DFT results

orthorhombic SrNb6O16 (Amm2, orthorhombic) by r²SCAN => r²SCAN bandgap excluding SOC 2.19 eV
trigonal AcAuSbH (P3m1, trigonal) by r²SCAN => r²SCAN bandgap excluding SOC 0.21 eV
monoclinic RbB3N2H12 (P21/c, monoclinic) by r²SCAN => r²SCAN bandgap excluding SOC 6.62 eV
monoclinic Na2PdP2O7 (C2/c, monoclinic) by r²SCAN => r²SCAN bandgap excluding SOC 2.00 eV